Calculated properties

MACE-MPA-0 (machine-learned potential) run on monoclinic Ag2 Cu2 Ir2 Ni1 (Cm) (remark: doubtful: the cell and its end members may not have kept one structure) finished: energy of mixing from NiAg2Cu4 and NiAg2Ir4 in the Cm structure = 82.35 meV/atom